Calculated properties

## HCOOH* + O* -> HCOO* + OH* on Ru (10-11)
rev-vdW-DF2 results
O-H bond length in the transition state (breaking bond): 1.18 angstrom
TS H···O distance (bond formation): 1.25 angstrom
transition-state imaginary-mode wavenumber with immobile slab atoms, sign dropped: 612 cm⁻¹
transition-state net Bader charge of the adsorbate: -1.00 e
ZPE difference between transition state and initial state: -0.10 eV

## the gas-phase dissociation WCpH⁺ → WCp⁺ + H
ωB97M-V//ωB97X-D3(BJ) results
remark: not checked against measurements; a ground state's spin is unsure
dissociation energy at 0 K: 3.51 eV